Simulation summary

crystal	symmetry	system	functional	remark	result
intermediate in the aqueous oxidation of the Si-Si bond of SiH(OH)-Si on an edge of a ten-atom cage cut from silicon and capped with H, as on a (100) face (a cluster model of silicon) by H2O2 with HF	-	3 further explicit waters, etchant at 1 mol/L, its parts already together, multistep oxidation; at this point: adduct	ωB97M-V/SMD//B3LYP-D4	-	Si-Si Wiberg bond order (bond to the leaving group) 0.94; IAO partial charge of the central Si 0.66 e; partial charge on the leaving silicon from intrinsic atomic orbital analysis 0.01 e
the reaction MoHCp(CO)3* + O* → MoHCp(CO)2* + CO2* on Mo(110) precovered with 11.4 O per nm²	-	1.75 nm² cell	harmonic transition-state theory on r2SCAN+rVV10//rev-vdW-DF2	the same calculation in rev-vdW-DF2 missed its lab check on clean surfaces' barriers; a bond is so stretched that an adsorbate may be little more than its pieces; it may split as it lands; the layer rearranges into a lower form than its reference; the layer has a lower arrangement that the search missed; the barrier may be far too high, as the path may not begin at the reactant's lowest pose; the layer rearranges into a higher form than its reference, and a lower one may exist; may be too fast, as any rise to the separated fragments isn't counted	log10 of the forward rate constant in s⁻¹ at 200 °C, per site at unit coverages -18.6; log10 of the forward rate constant in s⁻¹ at 300 °C, per site at unit coverages -13.0; log10 of the forward rate constant in s⁻¹ at 400 °C, per site at unit coverages -9.1
ferroelectric o-phase (Pca21) Hf0.5Zr0.5O2 (001) layer between two grounded Ta-terminated TaN (111) contacts	-	8 cation planes thick, ordered alloy, rock-salt TaN strained to fit the film, abrupt single-domain model, polarization counted from cubic fluorite, with 1/2 O added and 1/2 H added for each outermost cation at its top interface, polarized away from the top interface	r2SCAN+rVV10	the same calculation in HSE06 missed its lab check; an electrode reconstructed	electron barrier Φe at the interface with negative bound polarization charge 0.28 eV; electron barrier height for polarization directed toward the interface 1.78 eV; Φp (P pointing away from the interface) 4.35 eV; p-type Schottky barrier with polarisation pointing towards the interface 2.85 eV
reaction cyclo[CCCHCHCHCH]* → cyclo[CCCCHCHCH]* + H* on Si-terminated tetragonal WSi2(112) precovered with 14.5 Si per nm²	-	surface cell area 1.24 nm²	r2SCAN+rVV10//rev-vdW-DF2	not checked against measurements; the surface itself rearranges; an adsorbed state may be short-lived; the layer rearranges into a lower form than its reference; the search may have missed a lower arrangement of the layer	reaction energy for separately adsorbed reactants and products 0.17 eV
surface reaction SiBr2(a) → SiBr(a) + Br(a) on the Si termination of NbSi2(10-12) in the presence of 15.6 preadsorbed Si atoms per nm²	-	surface cell area 1.53 nm²	optB88-vdW//rev-vdW-DF2	the same calculation in rev-vdW-DF2 missed its lab check on clean surfaces' barriers; the layer has a lower arrangement that the search missed; the surface itself rearranges; the layer is metastable	apparent activation energy relative to the gas-phase reactant -2.56 eV; transition-state destabilisation relative to the clean surface, both energies referenced to the gas (positive = less stable) -0.60 eV
interstitial K in amorphous ZrB2	-	largest interstitial voids as initial sites, relaxed, arithmetic mean over sites	r2SCAN meta-GGA	this method missed its lab check; a learned potential made the glass; single hops understate the barrier to diffusion	lowest barrier for a single hop 2.92 eV; solution energy at the saddle point of the lowest-barrier hop, relative to bulk K 6.98 eV
Al2SiO5 (amorphous)	-	reaction Al-O + NH3 → Al-NH2 + H-O of one molecule with one Al-O bond, product state for one 1.7 Å Al–O bond chosen for a low-energy transition state, attacked Al bonded to 4 O, leaving O bonded to 2 Al with a bond angle of 126°	r2SCAN+rVV10	a learned potential made the glass; other bonds change too; the attacked bond doesn't fully break	partial charge of the attacked aluminum from Bader analysis 2.51 e; QTAIM charge of the leaving O atom -1.52 e; net Bader charge on the reacting molecule's N -1.63 e; Bader charge on the transferred H atom 0.66 e
In-Ga-Zn oxide (amorphous, 1:1:2 metal atomic ratio)	-	In atom (bonded to 4 O; 3.74 Å from the defect) at an O vacancy (charge +2; the missing O was bonded to 2 Ga and 1 Zn; nearest metals Zn at 2.6 Å, Ga at 2.9 Å, Ga at 3.0 Å, Zn at 3.1 Å and Zn at 3.2 Å)	HSE06 on r2SCAN geometries	such values missed their lab check, which had only other elements; a learned potential made the glass; includes a lasting rearrangement of the glass	¹¹⁵In quadrupole coupling C_Q (eQV_zz/h) 283 MHz
SiH3SiH2 adsorbed on the Si-terminated CoSi2(111) surface pre-covered by 5.4 Co nm⁻²	-	surface cell area 1.12 nm²	r2SCAN+rVV10//rev-vdW-DF2	the same calculation in rev-vdW-DF2 missed its lab check on clean surfaces; may include the slab's own magnetism	formation energy w.r.t. SiH4(g) + H2(g) -3.12 eV
zinc-blende silicon carbide	-	carbon antisite on the silicon site adjacent to phosphorus incorporated on the silicon sublattice (CSi–PSi), 3C polytype, charge +1, Cs symmetry, local vibrational mode: the 5th highest of 6, mostly of atoms other than the defect's C and P, in a phonon gap	r2SCAN meta-GGA	-	kinetic-energy fraction of the mode carried by the higher-contributing of 2 C atoms 1.67 Å from the defect's C 0.31; fractional contribution to the mode kinetic energy from the lesser contributor of 2 carbon atoms 1.67 Å from the defect's carbon 0.15; mode KE fraction on one C at 1.81 Å from defect P (higher of 2 values) 0.08; KE(defect C)/KE(mode) 0.07; lower of the kinetic energy distribution (KED) fractions for the 2 carbon atoms 1.81 Å from the defect's phosphorus 0.07; proportion of the vibrational mode's kinetic energy localised on one carbon atom 1.72 Å from the defect's carbon 0.07
reaction Al(N(CH3)2)(Me-amd)* → Al(Me-amd)* + N(CH3)2* on Al-terminated NiAl(100)	-	Me-amd: N,N'-dimethylacetamidinate	RPBE//rev-vdW-DF2	-	transition-state energy relative to the adsorbed reactant 0.78 eV
low-density amorphous InGaZnO4 (5.24 g/cm³)	-	O atom (bonded to 1 In and 2 Ga; 2.51 Å from the defect) at an O vacancy holding one H (charge -1; as H on metal; the missing O was bonded to 1 In, 1 Ga and 1 Zn; nearest metals Ga at 1.5 Å, Zn at 1.7 Å, In at 2.3 Å, Zn at 3.0 Å and Zn at 3.3 Å)	r2SCAN meta-GGA	such values missed their lab check; a learned potential made the glass; it may ionize in a larger cell; metals trap two of the electrons, and in HSE06 such forms are almost never as stable as charge +1	¹⁷O C_Q 6.08 MHz; quadrupolar asymmetry parameter ηQ 0.27
fluorine interstitial (F_i) in amorphous In-Ga oxide with In:Ga = 1:5	-	-	r2SCAN meta-GGA	a learned potential made the glass; not checked against measurements; a lower hop is often missed; one hop doesn't show how mobile it is	site-to-site standard deviation of the lowest single-hop migration barrier of F in charge state -1 0.48 eV
bixbyite (Ia-3) Y2O3 with a hydroxylated (111) face carrying bridging OH at an areal density of 3.1 nm⁻²	-	C atom (in C3H9Si; bonded to 3 H and Si; C-Si 1.88 Å) of reacted SiMe3Cl (split into C3H9Si (on O) and Cl (on Y)), adsorption density 0.52 nm⁻²	PBEsol ΔSCF on r2SCAN+rVV10 geometries	its lab check passed, but had no case like this; other products may be lower	EB(C 1s) (adsorbate-free surface E_vac = 0, calibrated to one experimental line) 288.65 eV
vacuum-separated HfO2 (111) slab containing 5 cation planes and constructed from the cubic structure (space group Fm-3m)	-	44 Å² surface cell, 1 HF added to each of the top and bottom faces	r2SCAN+rVV10	not checked against measurements; the film left that phase as it relaxed, and what it became depends on the search; the bare film was held to its symmetry	binding energy per adsorbed HF relative to the pristine film (negative for favorable binding) -2.705 eV
bromellite (beryllium oxide)	-	phosphorus incorporated on the beryllium sublattice (PBe)	HSE06 hybrid DFT	an unsure finite-size correction; the host's gap may be too narrow	ε(3−/5−) − Ev 8.65 eV; Ec − ε(3−/5−) 0.92 eV
copper (Cu)	Fm-3m	brittle cleavage along a (100) sheet of Hf solutes occupying Cu lattice sites, 3.92 Hf atoms/nm² (1 per 4 primitive surface cells), charge-neutral supercell, cleaved between atomic layers 1.79 Å apart, Hf on the relaxed cleavage surface	r2SCAN meta-GGA	-	QTAIM atomic charge q(Hf) 1.41 e; shortest hafnium-copper distance 2.567 Å; height of hafnium relative to the outermost substrate atom 0.30 Å
monoclinic zirconia	P2_1/c	gallium incorporated on the zirconium sublattice adjacent to scandium incorporated on the zirconium sublattice (GaZr–ScZr), charge -1, spin 1/2, about C1 symmetry, nucleus: Zr with 7 O at 2.05 to 2.27 Å, 3.68 Å from the atom with the most spin	DD-PBE0 on HSE06 geometries	this charge is never the stable one; the isotropic part lacks core polarization	Zr-91 spin-dipolar hyperfine constant A_dip (A∥ = A_iso + 2A_dip) -0.13 MHz
the gas-phase protolysis WO2(OH)Cl + H2O → WO2(OH)2 + HCl	-	-	transition-state theory with Eckart tunneling on PBE0-D3(BJ)//ωB97X-D3(BJ)	the same calculation in ωB97M-V missed its lab check on rates	log₁₀ of the second-order rate constant (cm³ molecule⁻¹ s⁻¹) in the infinite-pressure limit at 100 °C -18.9; log₁₀ of the second-order rate constant (cm³ molecule⁻¹ s⁻¹) in the infinite-pressure limit at 200 °C -17.9; log₁₀ of the second-order rate constant (cm³ molecule⁻¹ s⁻¹) in the infinite-pressure limit at 300 °C -17.1; log₁₀ of the second-order rate constant (cm³ molecule⁻¹ s⁻¹) in the infinite-pressure limit at 400 °C -16.5
amorphous In-Ga-Zn oxide (In:Ga:Zn = 1:2:1)	-	O atom (bonded to 1 In, 2 Ga and 1 Zn at 1.88 to 2.18 Å), defect-free, quenched sample 8	HSE06 on r2SCAN geometries	such values missed their lab check; a learned potential made the glass	¹⁷O C_Q 3.84 MHz
Al7InN8	Cm	manganese incorporated on the indium sublattice (MnIn), chemically ordered alloy	HSE06 hybrid DFT	less sure for a partly filled d or f shell; the host's gap may be too narrow; this method missed its lab check	ε(2+/1+) − Ev 0.74 eV; Ec − ε(2+/1+) 3.80 eV; ε(1+/0) − Ev 1.33 eV; Ec − ε(1+/0) 3.21 eV; ε(0/1−) − Ev 2.21 eV; Ec − ε(0/1−) 2.33 eV
amorphous In-Zn oxide (In:Zn = 2:1)	-	H atom (neighbours Zn at 1.91 Å (which has 4 O), In at 2.01 Å (6 O), Zn at 2.06 Å (4 O); nearest O at 2.59 and 2.62 Å) at interstitial H (charge -1; as H on metal; nearest metals Zn at 1.9 Å, In at 2.0 Å, Zn at 2.1 Å, Zn at 2.8 Å and In at 3.3 Å)	HSE06 on r2SCAN geometries	such values missed their lab check, which had only other elements; a learned potential made the glass; usually not the lowest form at this charge	²H quadrupole coupling constant C_Q 0.020 MHz; quadrupolar asymmetry parameter ηQ 0.67
gas-phase dissociative electron attachment e⁻ + NbCl5(SMe2) → NbCl4(SMe2) + Cl⁻	-	-	ωB97M-V//ωB97X-D3(BJ)	not checked against measurements	0 K thermochemical limit for the reaction -0.88 eV
wurtzite ZnO	P63mc	vanadium (V, which isn't a vacancy) on Zn's site, charge +1, spin 1, about C3v symmetry, nucleus: V with 4 O at 1.91 to 1.92 Å, part of the defect and with the most spin	DD-PBE0 on HSE06 geometries	not checked against measurements	⁵¹V nuclear quadrupole coupling constant (NQCC) 0.00 MHz
tetragonal strontium titanate	-	platinum incorporated on the titanium sublattice (PtTi), charge +1, spin 1/2, about C1 symmetry, nucleus: Ti with 6 O at 1.84 to 2.07 Å, 3.98 Å from the atom with the most spin	PBEsol on HSE06 geometries	not checked against measurements; some of the distortion may be the host's own	e²qQ/h of ⁴⁷Ti 7.84 MHz
AlN	P63mc	ordered alloy with Sb on 1 of 8 N sites, wurtzite structure, neutral Al8N7Sb cell of symmetry P3m1, in shear on (10-10) along [-12-10], other stresses relaxed	r2SCAN meta-GGA	-	length of the most stretched Al–N bond at 0% shear strain 1.996 Å; length of the most stretched Al–N bond at 1.4% shear strain 2.003 Å; length of the most stretched Al–N bond at 3.5% shear strain 2.014 Å; length of the most stretched Al–N bond at 7% shear strain 2.037 Å; length of the most stretched Al–N bond at 10.5% shear strain 2.068 Å; length of the most stretched Al–N bond at 14% shear strain 2.116 Å
monolayer MoS2, with one top S in 16 missing	-	reaction TiCl4 → TiCl3* + Cl* (dissociative adsorption), 1.40 nm² surface cell	r2SCAN+rVV10	this method missed its lab check on barriers; a spin crossing wasn't calculated; its electronic state is in doubt; the saddle may be that of another motion	activation energy for the back reaction 0.16 eV
MgO	Fm-3m	Li on Mg's site next to N on O's site, charge +3, spin 1/2, about Cs symmetry, nucleus: N with 2 O at 1.36 Å, 1 Li at 1.86 Å and 3 Mg at 2.34 to 2.46 Å, part of the defect and with the most spin	HSE06 hybrid DFT	-	isotropic hyperfine parameter A_iso of ¹⁴N 37.5 MHz; ¹⁴N anisotropic hyperfine constant b (A∥ = a + 2b) 38.2 MHz; CQ(¹⁴N) 4.92 MHz; electric field gradient asymmetry parameter 0.42; site spin magnetisation (Voronoi-cell integration) 0.586 electrons; integrated s spin density inside the atomic PAW sphere 0.021 electrons
amorphous Ga-Zn oxide (Ga:Zn = 1:5)	-	O atom (bonded to 4 Zn; 3.35 Å from the defect) at an O vacancy (charge +2; the missing O was bonded to 1 Ga and 2 Zn; nearest metals Ga at 1.8 Å, Zn at 2.1 Å, Zn at 2.5 Å, Zn at 3.2 Å and Zn at 3.6 Å)	LAK on r2SCAN geometries	such values missed their lab check; a learned potential made the glass	¹⁷O C_Q 2.49 MHz
NH2/NH-terminated β-Si3N4(0001) with 6.0 NH2 nm⁻² and 6.0 NH nm⁻²	-	C atom (in C4H13N2Si; bonded to 3 H and C; one of 2 alike) of the adsorbed product of the step N-SiH2(NEt2)* + NH2 → N-SiH(NH2)(NEt2)* + H (earlier: SiH2(NEt2)2 binds at N-H and loses NEt2 as HNEt2), adsorption density 0.67 nm⁻²	r2SCAN on r2SCAN+rVV10 geometries	the product may have lower forms	atoms-in-molecules (AIM) charge on C in the ground state -0.01 e; final-state partial charge on C from Bader analysis, including the charge of the core hole -1.11 e; Bader electrons gained by the adsorbate upon core-hole creation (overestimates the charge transfer) 0.06; initial-state ΔBE(C 1s) range across like atoms (max − min) 0.14 eV
rutile germanium dioxide	P4_2/mnm	nitrogen incorporated on the oxygen sublattice (NO), M_tot = 0 μ_B at q = +5, M_tot = 1 μ_B at q = +4, metastable state at q = +4	HISS	it has rearranged away from the named sites; the same atoms are lower as another defect; an unsure charge correction; from an extrapolated curve; such values missed their lab check	energy released on relaxing charge state +4 from the equilibrium geometry of charge state +5 to its own 1.60 eV; Huang-Rhys parameter for charge state +4, from the relaxed geometry of charge state +5 33
reaction WOCl4(thf)(g) + e⁻ → WOCl3(thf)(g) + Cl⁻(g)	-	thf: tetrahydrofuran	B2GP-PLYP-D3(BJ)//ωB97X-D3(BJ)	not checked against measurements	0 K thermochemical limit for the reaction -0.78 eV